r2SCAN+rVV10 gives the reaction Ru(tmm)(CO)3 → C7H5O3Ru* + H* (by C-H scission; Ru(tmm)(CO)3 = tricarbonyl(trimethylenemethane)ruthenium) at a full inhibitor layer of diethyl disulfide (bound by Et2S2 → 2 C2H5S*; 2.5 per nm²) on clean Ru(0001) surface (1.57 nm² cell) (remark: an unconfirmed saddle; the inhibitors move aside, over an unknown barrier) a reacting C-H distance at the transition state of 1.63 Å, a reacting H-Ru distance at the transition state of 1.65 Å and a reacting C-Ru distance at the transition state of 2.07 Å.
r2SCAN+rVV10 gives the reaction Hf(NMe2)4 → C8H23HfN4* + H* (by C-H scission; Hf(NMe2)4 = tetrakis(dimethylamido)hafnium) at a full inhibitor layer of acetone (bound by acetone → C3H5O* + ½ H2; 4.7 per nm²), less one molecule per cell, on clean W(110) surface (1.48 nm² cell) a reacting C-H distance at the transition state of 1.64 Å, a reacting H-W distance at the transition state of 1.82 Å and a reacting C-W distance at the transition state of 2.60 Å.